Calculated properties

[G0W0@ωB97X-D3(BJ)//ωB97X-D3(BJ)] gaseous InF3(NCMe), name: (acetonitrile)trifluoroindium: ionization energy of occupied level 1, counted from the highest, degenerate levels grouped = 12.9 eV